{"formula": "one adsorbed Sb atom on the bare (110) surface of InAs", "xc": "r2SCAN+rVV10", "remark": "this method missed its lab check on barriers; a lower route may have been missed", "lowest hopping diffusion barrier [eV]": 0.365}
{"formula": "reaction Rh(cod)(Cp)* → Rh(cod)* + (Cp)* on Rh(211) precovered with 7.9 NH per nm²", "case": "1.78 nm² cell, cod: 1,5-cyclooctadiene", "xc": "RPBE//rev-vdW-DF2", "energy of the activated complex relative to the reactant in the gas phase [eV]": 4.05}
{"formula": "single Mn adatom on 3% biaxially tensile-strained Cu(100)", "xc": "transition-state theory on PBEsol with r2SCAN+rVV10's prefactor", "remark": "not checked against measurements", "site-to-site jump frequency per path along the easiest direction at 25 °C [s⁻¹]": 950, "site-to-site jump frequency per path along the easiest direction at 100 °C [s⁻¹]": 79000, "site-to-site jump frequency per path along the easiest direction at 250 °C [s⁻¹]": 1.2e+07, "site-to-site jump frequency per path along the easiest direction at 400 °C [s⁻¹]": 2e+08}
{"formula": "gas-phase reaction Al(N(CH₃)₂)3 + N₂H₄ → Al(N(CH₃)₂)2(NH₂NH) + HN(CH₃)₂", "xc": "transition-state theory with Eckart tunneling on r2SCAN-D4//ωB97X-D3(BJ)", "remark": "the same calculation in ωB97M-V missed its lab check on rates; a lower saddle may exist; overstated, as the saddle lies below the reactants", "log10(k∞/cm³ molecule⁻¹ s⁻¹) at 100 °C": -9.7, "log10(k∞/cm³ molecule⁻¹ s⁻¹) at 200 °C": -10.5, "log10(k∞/cm³ molecule⁻¹ s⁻¹) at 300 °C": -11.0, "log10(k∞/cm³ molecule⁻¹ s⁻¹) at 400 °C": -11.4}
{"formula": "LaF3(0001)", "case": "ligand transfer F* + BCl3 → Cl* + BFCl2, which hands Cl to a top La atom (originally bonded to 9 F; already with 1 Cl in place of as many F), 1.33 nm² cell", "xc": "RPBE//r2SCAN+rVV10", "remark": "not checked against measurements", "energy of the most strongly bound state found relative to the separated reactants [eV]": -0.55}
{"formula": "bare β-Si3N4(10-10)", "case": "C atom (in C3H9Si; bonded to 3 H and Si; C-Si 1.88 Å) of reacted SiMe3Cl (split into C3H9Si (on N) and Cl (on Si)), coverage 0.76 per nm²", "xc": "HSE06 ΔSCF on r2SCAN+rVV10 geometries", "remark": "not checked against measurements; other products may be lower", "core-level shift (CLS) of C 1s relative to the C atom with 3 H and one Si as nearest neighbors in the free Me3SiCl molecule [eV]": -0.59}
{"formula": "bare rutile GeO₂(110)", "case": "ordered monolayer of the alcohol C12H26O (R-OH → RO* + H*, R = dodecyl, H* on a surface anion), 2.8 molecules/nm², 1 per cell", "xc": "rev-vdW-DF2", "remark": "sensitive to the slab's thickness", "N_gauche in the tails [per cell]": 0, "average number of bonds to the surface [per molecule]": 1, "adsorbate–surface O–Ge bond length [Å]": 1.86}
{"formula": "cubic rocksalt (B1) Al₀.₆₇Sc₀.₃₃N with calcium and hafnium substituting 4.17% and 4.17% of the cations, respectively", "case": "0 GPa, Al₂₈Sc₁₆Hf₂Ca₂N₄₈ quasirandom supercell, single configuration", "xc": "r2SCAN+rVV10", "remark": "not checked against measurements", "lattice constant a [Å]": 4.274}